{"compound": "orthorhombic yttrium indium selenide (Y₃InSe)", "space_group": "Pnma", "method": "r2SCAN+rVV10", "n(Y 4d) per atom summed over filled states": 2.1, "occupied Y 4d band center relative to the Fermi level [eV]": -2.03, "n(In 5s) per atom summed over filled states": 1.2, "occupied In 5s band center relative to the Fermi level [eV]": -5.57, "n(In 5p) per atom summed over filled states": 2.6, "occupied In 5p band center relative to the Fermi level [eV]": -1.57}
{"compound": "monoclinic calcium lead mercury oxide (CaPbHgO₄)", "space_group": "P2/m", "method": "r2SCAN meta-GGA", "n(Pb 6s) per atom summed over filled states": 1.0, "barycentre of the filled part of the Pb 6s band referenced to the valence band edge E_v [eV]": -6.80, "n(Pb 6p) per atom summed over filled states": 0.9, "barycentre of the filled part of the Pb 6p band referenced to the valence band edge E_v [eV]": -3.16, "n(Hg 5d) per atom summed over filled states": 9.9, "barycentre of the filled part of the Hg 5d band referenced to the valence band edge E_v [eV]": -4.95}
{"compound": "La2RhGe2", "space_group": "C2/m", "method": "r2SCAN meta-GGA", "n(La 5d) per atom summed over filled states": 2.1, "occupied La 5d band center relative to the Fermi level [eV]": -2.15, "n(La 4f) per atom summed over filled states": 0.2, "occupied La 4f band center relative to the Fermi level [eV]": -1.57, "n(Rh 4d) per atom summed over filled states": 8.3, "occupied Rh 4d band center relative to the Fermi level [eV]": -2.44}
{"compound": "hexagonal samarium gold germanide (SmAuGe)", "space_group": "P6₃mc", "method": "r2SCAN meta-GGA", "n(Sm 5d) per atom summed over filled states": 2.1, "occupied Sm 5d band center relative to the Fermi level [eV]": -3.28, "n(Au 5d) per atom summed over filled states": 9.5, "occupied Au 5d band center relative to the Fermi level [eV]": -5.68, "n(Ge 4s) per atom summed over filled states": 1.4, "occupied Ge 4s band center relative to the Fermi level [eV]": -9.28}
{"compound": "orthorhombic yttrium tantalum nitride (YTaN₂)", "space_group": "Pnma", "method": "r2SCAN meta-GGA", "n(Y 4d) per atom summed over filled states": 1.7, "occupied Y 4d band center relative to the Fermi level [eV]": -3.90, "n(Ta 5d) per atom summed over filled states": 3.2, "occupied Ta 5d band center relative to the Fermi level [eV]": -3.93, "n(N 2p) per atom summed over filled states": 4.1, "occupied N 2p band center relative to the Fermi level [eV]": -4.80}
{"compound": "tetragonal lanthanum gold germanide (La₅AuGe₂)", "space_group": "I4/mcm", "method": "r2SCAN meta-GGA", "n(Ge 4s) per atom summed over filled states": 1.4, "occupied Ge 4s band center relative to the Fermi level [eV]": -8.09, "n(Ge 4p) per atom summed over filled states": 2.8, "occupied Ge 4p band center relative to the Fermi level [eV]": -2.00}
{"compound": "triclinic C₉H₉NO₅S", "space_group": "P1̄", "method": "r2SCAN+rVV10", "n(C 2p) per atom summed over filled states": 2.8, "barycentre of the filled part of the C 2p band referenced to the valence band edge E_v [eV]": -4.80, "n(H 1s) per atom summed over filled states": 0.6, "barycentre of the filled part of the H 1s band referenced to the valence band edge E_v [eV]": -5.90, "n(O 2p) per atom summed over filled states": 4.8, "barycentre of the filled part of the O 2p band referenced to the valence band edge E_v [eV]": -3.19}
{"compound": "orthorhombic intermetallic Zr₁₁Co₄Zn₉", "space_group": "Cmmm", "method": "r2SCAN meta-GGA", "n(Zr 4d) per atom summed over filled states": 3.4, "occupied Zr 4d band center relative to the Fermi level [eV]": -1.94, "n(Co 3d) per atom summed over filled states": 7.9, "occupied Co 3d band center relative to the Fermi level [eV]": -1.98, "n(Zn 3d) per atom summed over filled states": 9.9, "occupied Zn 3d band center relative to the Fermi level [eV]": -7.17}
{"compound": "rhombohedral thallium protactinium neptunium oxide (Tl₄PaNp₃O₁₂)", "space_group": "R3̄", "method": "r2SCAN+U", "n(O 2p) per atom summed over filled states": 4.6, "barycentre of the filled part of the O 2p band referenced to the valence band edge E_v [eV]": -2.82}
{"compound": "anti-CdI2-type dititanium oxide", "space_group": "P3̄m1", "method": "r2SCAN meta-GGA", "n(Ti 3d) per atom summed over filled states": 2.8, "occupied Ti 3d band center relative to the Fermi level [eV]": -1.93, "n(O 2p) per atom summed over filled states": 5.0, "occupied O 2p band center relative to the Fermi level [eV]": -7.44}
{"compound": "C17H14ClIO2S", "space_group": "P-1", "method": "r2SCAN+rVV10", "n(S 3p) per atom summed over filled states": 2.8, "barycentre of the filled part of the S 3p band referenced to the valence band edge E_v [eV]": -5.15, "n(I 5p) per atom summed over filled states": 4.9, "barycentre of the filled part of the I 5p band referenced to the valence band edge E_v [eV]": -1.63, "n(Cl 3p) per atom summed over filled states": 5.1, "barycentre of the filled part of the Cl 3p band referenced to the valence band edge E_v [eV]": -3.47}
{"compound": "C5H3NO3S", "space_group": "Pna21", "method": "r2SCAN+rVV10", "n(C 2p) per atom summed over filled states": 2.6, "barycentre of the filled part of the C 2p band referenced to the valence band edge E_v [eV]": -4.77, "n(H 1s) per atom summed over filled states": 0.7, "barycentre of the filled part of the H 1s band referenced to the valence band edge E_v [eV]": -6.04, "n(O 2p) per atom summed over filled states": 4.4, "barycentre of the filled part of the O 2p band referenced to the valence band edge E_v [eV]": -3.39}
{"compound": "Cu3Zn13", "space_group": "Amm2", "method": "r2SCAN meta-GGA", "n(Cu 3d) per atom summed over filled states": 9.8, "occupied Cu 3d band center relative to the Fermi level [eV]": -3.43, "n(Zn 3d) per atom summed over filled states": 10, "occupied Zn 3d band center relative to the Fermi level [eV]": -8.01}
{"compound": "AgGa4Bi", "space_group": "C2/m", "method": "r2SCAN meta-GGA", "n(Bi 6s) per atom summed over filled states": 1.8, "occupied Bi 6s band center relative to the Fermi level [eV]": -10.56, "n(Bi 6p) per atom summed over filled states": 3.0, "occupied Bi 6p band center relative to the Fermi level [eV]": -2.80}
{"compound": "tetragonal dysprosium ruthenium silicide (DyRu₂Si₂)", "space_group": "I4/mmm", "method": "r2SCAN meta-GGA", "n(Dy 5d) per atom summed over filled states": 2.0, "occupied Dy 5d band center relative to the Fermi level [eV]": -2.81, "n(Ru 4d) per atom summed over filled states": 7.5, "occupied Ru 4d band center relative to the Fermi level [eV]": -2.49, "n(Si 3p) per atom summed over filled states": 2.7, "occupied Si 3p band center relative to the Fermi level [eV]": -3.57}
{"compound": "orthorhombic intermetallic Zr₃Cu₂Zn₉", "space_group": "Immm", "method": "r2SCAN meta-GGA", "n(Zr 4d) per atom summed over filled states": 3.7, "occupied Zr 4d band center relative to the Fermi level [eV]": -1.86, "n(Cu 3d) per atom summed over filled states": 9.8, "occupied Cu 3d band center relative to the Fermi level [eV]": -3.28, "n(Zn 3d) per atom summed over filled states": 9.9, "occupied Zn 3d band center relative to the Fermi level [eV]": -7.47}